{"compound": "cubic copper", "space_group": "Fm-3m, No. 225", "system": "interstitial N paired with interstitial O, 108-atom host supercell, solutes separated by 2.67 Å, 2 host atoms adjacent to both, 6 copper atoms around N and 6 around O", "method": "r²SCAN", "relaxation volume difference ΔΩ_rel (pair minus sum of isolated defects) [Å³]": -0.6, "maximum host-atom displacement [Å]": 0.25, "net Bader charge of nitrogen [e]": -1.20, "shortest N-Cu interatomic distance [Å]": 1.91, "net Bader charge of oxygen [e]": -1.14, "shortest O-Cu interatomic distance [Å]": 1.94}